* α-cristobalite SiO2(101) at a hydroxyl coverage of 4.9 nm⁻² (one OH per silanol Si), reaction O-WF5* + MeNH2 → O-WF4(NHMe)* + HF (co-reactant's ligand exchange; following O-H* + WF6 → O-WF5* + HF; the grafted W is bonded to one O of the surface), simulation box cross-sectional area: 1.63 nm2: HSE06-D3(BJ)//r2SCAN+rVV10 with a ωB97M-V cluster correction (remark: r2SCAN+rVV10 missed its lab check on barriers; a higher saddle may lie on the way) activation energy, taken as the largest minimum-to-saddle rise 0.96 eV, transition-state energy relative to the separated reactants -0.05 eV, reverse energy barrier starting from an intermediate 0.88 eV, maximum rise in energy from any state to a later one on the full reaction and desorption profile 1.00 eV